DFT results

Formula  Space group  Case  Method  Remark  Formation energy [eV atom⁻¹]
ScZr2Au6  C2/m  -  r²SCAN+SOC  doubtful: it includes the strain energy of another functional's geometry  -0.71
SnGeSSe  P21/m  sheet, 1 layer  rev-vdW-DF2  -  -0.36